Simulation summary

* Nb6RhAu [Pm-3], neutral Rh antisite on the Au site (Rh_Au), 32-atom simulation cell: HSE06 density of electronic states g(E) within roughly 0.4 eV on either side of the Fermi level 0.749 states/eV per atom
* K2CuNbSe4 [Fddd], (100) surface plane, 7.1 Å thin film: rev-vdW-DF2 (remark: doubtful: it includes the strain energy of another functional's geometry) surface energy σ 0.97 J/m²
* Mg5Zn [P-6m2], (11-20) surface plane, 7.8 Å thin film: r2SCAN+D3(BJ) density of electronic states g(E) within roughly 0.2 eV on either side of the Fermi level 0.450 states/eV per atom
* InAlB4N6 [P3m1], Hg at the In position (Hg_In), site fraction 1/4: HSE06 calculated maximum gap around the Fermi energy 0.738 eV, calculated E_LUMO − E_HOMO 0.000 eV